First-principles data

formula	symmetry	theory	remark	result
Li5Ag	C2/m	GGA-PBEsol	-	heat of formation -0.1 eV per atom
MnPd7	#225	r2SCAN+DMFT at 600 K with a fixed double counting	with mostly assumed scattering	S²σ (paramagnetic, DMFT, T = 600 K) 38.0 μW/(cm K²); electronic thermal conductivity κe in the paramagnetic state at 600 K from DMFT 68.2 W/mK